With r2SCAN+rVV10, we obtain for Ba substituting for Sr in cubic perovskite SrFeO3 (Pm-3m) (1 in 7) (remark: doubtful: it includes the strain energy of another functional's geometry) a substitution energy of 0.48 eV.
With r²SCAN, we obtain for orthorhombic CaInBr3(110) (Cmcm, #63) (8.0 Å film) a CBM depth below vacuum of 2.68 eV.